Computed values

1T-HfS2 | r2SCAN | ⟨ε_∞⟩ 7.50 | average static dielectric constant 24.1 | mean energy ⟨ħω⟩ of the polar phonon modes 36 meV | mean phonon energy 27 meV [lab value: electronic permittivity 6.2 (in the basal plane, infrared reflectivity), static permittivity 23.1 (CdI2 type, in the basal plane, 298 K, infrared reflectance)]
Ba2La2Se5 [Cmce] | r2SCAN+rVV10 | first moment of the normalized barium partial phonon density of states 89 cm-1 | first moment of the normalized lanthanum partial phonon density of states 103 cm-1 | first moment of the normalized selenium partial phonon density of states 123 cm-1
Ca4O6Pd [R-3c] | r2SCAN | Δa/a (%) per 1% ΔV/V 0.38 | percent change in lattice parameter c per 1% change in volume 0.23
K3S8Sc3Sn [R-3m], at 300 K | r2SCAN | cubic force at classical thermal amplitudes (% of harmonic) 19 | 4ph percentage of the scattering rate of heat-carrying modes 6 | percentage of κ_lat carried by phonon coherences 12
Al2S4Zn [I-4], at 300 K | r2SCAN | wavenumber below which vibrational modes carry 50% of the heat current 52 cm-1 | wavenumber below which vibrational modes carry 90% of the heat current 90 cm-1
tetragonal YOCl [P4/nmm], at 600 K | r2SCAN | κ_L,a 3.6 W/mK | κ_L along b 3.6 W/mK | LTC along the c-axis 0.89 W/mK
Al2Ca2O7Si [P21], at 300 K | r2SCAN | frequency at 50% cumulative lattice thermal conductivity for 100 nm grains 98 cm-1 | frequency at 90% cumulative lattice thermal conductivity for 100 nm grains 421 cm-1
Cs2Hg3S8Sn2 [P-1], valence-band holes | r2SCAN+SOC | thermopower at 900 K for a doping level of 1e+18 cm⁻³ 757 uV/K | thermopower at 900 K for a doping level of 1e+19 cm⁻³ 559 uV/K | thermopower at 900 K for a doping level of 1e+20 cm⁻³ 362 uV/K | thermopower at 900 K for a doping level of 1e+21 cm⁻³ 174 uV/K
Ba5Tm8Zn4O21 [I4/m] | r2SCAN | mean Ba on-site force constant 110 N/m | mean Tm on-site force constant 251 N/m | mean Zn on-site force constant 180 N/m | mean O on-site force constant 152 N/m
Cu2P2Zr [P-3m1], n-type carriers | HSE06+SOC | maximum S²σ/τ at 300 K 0.42 ×10¹⁰ W/(m K² s) | maximum S²σ/τ at 600 K 1.5 ×10¹⁰ W/(m K² s) | maximum S²σ/τ at 900 K 3.1 ×10¹⁰ W/(m K² s)
CuHPO4 [R-3] | r2SCAN (remark: without LO-TO splitting) | top zone-centre optical mode 3342 cm-1
GeS8V4 [I-4m2] | r2SCAN | magnetic moment per atom 0.0 μ_B/atom